Compound; Case; Functional; Remark; Net Ir growth per cycle (200 °C) [atoms/nm²]; Net Ir growth per cycle (300 °C) [atoms/nm²]; Net Ir growth per cycle (400 °C) [atoms/nm²]
thermal ALD cycle Ir(CH2CHCH2)(CO)3 / purge / HCOOH / purge for Ir on Ir(111); doses: 10 Pa for 2 s then 100 Pa for 10 s, with 5 s purges; a mean-field microkinetic model on RPBE//rev-vdW-DF2 (worse than guessing on published processes); "this model missed its lab check; the model has no sink for the precursor's carbon, so any that stays limits growth; unlimited, CVD-like growth from an endless supply of gas, with solid C favoured"; 1.5; 41; 1900